crystal	symmetry	case	theory	calculated lowest direct bandgap [eV]	measured
rock-salt NaCl	Fm-3m	(110) surface, 6.0 Å film	DFT-r2SCAN	4.820	bulk NaCl (Fm-3m): band gap = 8.97 eV
magnesium metasilicate (MgSiO3)	-	thin film exposing the (001) face, about 7 Å thick, with S for the outermost O	HSE06@PBE	2.899	-